Calculations on bis(2,4-dimethylpentadienyl)ruthenium adsorbed on a full inhibitor layer of acetylacetone (enol) (bound by Hacac + NH2* → C5H7O2* + NH3; 3.4 per nm²) on amorphous Si3N4 surface with 4.3 NH2 nm⁻² and 4.3 NH nm⁻² (1.16 nm² of surface per supercell) with r2SCAN+rVV10 (remark: one patch of a glass that a learned potential made; the slab has a lower form) yield a shortest distance from the molecule's H to an inhibitor's H of 2.17 Å, a height of the precursor's Ru above the undisturbed layer's top heavy atom of 2.2 Å and a net Bader charge of the adsorbed molecule of 0.01 e.
With r2SCAN+rVV10, we obtain for amorphous Al2O3 with 7.2 oxygen atoms per nm² of its clean surface exchanged for fluorine at 2 F per O (periodic surface cell, 1.11 nm² in area) (remark: a rebuilt layer, which a real surface needn't reach; one patch of a glass that a learned potential made; the slab may be too thin) a mean Bader charge before the modification (surface Al bonded to 1 F of the added atoms) of 2.58 e, a mean Bader charge after the modification (surface Al bonded to 1 F of the added atoms) of 2.59 e, a mean length of the intact back bonds to O before the modification (surface Al bonded to 1 F of the added atoms) of 1.823 Å and a mean length of the intact back bonds to O after the modification (surface Al bonded to 1 F of the added atoms) of 1.797 Å.